r²SCAN ΔSCF on r²SCAN+rVV10 geometries run on (-111)-oriented monoclinic HfO2 after surface hydroxylation (2.3 × 10¹⁴ terminal and 2.3 × 10¹⁴ bridging OH groups/cm²), surface O atom (bonded to H and Hf, and to Ga of the adsorbate; 0.1 Å above the adsorbate-free surface's top heavy atom) beside the adsorbed product of the step O-GaEt2* + H2O → O-GaEt(OH)* + C2H6 (earlier: GaEt3 binds at O-H and loses Et as C2H6), adsorbate coverage of 0.76 per nm² (remark: its lab check passed, but had no case like this; the product may have lower forms) finished: O 1s core-level binding energy (CLBE, from the surface's pre-adsorption vacuum level, aligned to one measured peak) = 537.36 eV, E_B(O 1s) − E_B(substrate O 1s) = 2.16 eV, O 1s XPS shift due to initial-state effects, measured from the substrate's own peak = 1.06 eV, core-hole screening contribution to the O 1s BE shift relative to the substrate signal = 1.10 eV
r2SCAN meta-GGA run on interstitial H in the near-interface region of a pseudomorphic Al0.5Ga0.5N/GaN(0001) heterostructure, 5.3 Å into the GaN from interface 1, the Ga face, (0001), of GaN against Al0.5Ga0.5N, bonded to 1 N at charge +1, bonded to 3 Ga at charge -1, Fermi level at the VBM of GaN, against H2 molecules (remark: one site in one model; its depth differs with its charge; not checked against measurements) finished: E_f (q = +1) = -0.16 eV
r²SCAN on HSE06 geometries run on wurtzite ZnO (space group P63mc, no. 186), F(O)–Ag(Zn) pair, charge +1, spin 1/2, about Cs symmetry, nucleus: Zn with 4 O at 1.96 to 1.98 Å, 3.53 Å from the atom with the most spin (remark: the isotropic part lacks core polarization) finished: ⁶⁷Zn Fermi contact parameter a = -5.77 MHz, ⁶⁷Zn dipolar hyperfine coupling T (A∥ = a_iso + 2T) = 1.13 MHz
HSE06 hybrid DFT run on 4H-SiC, O(i)–C(i) pair, total spin moment of 0 μB in the +2 charge state and 1 μB in the +1 charge state finished: ε(+2/+1) − E_v = 1.14 eV, E_c − ε(+2/+1) = 2.00 eV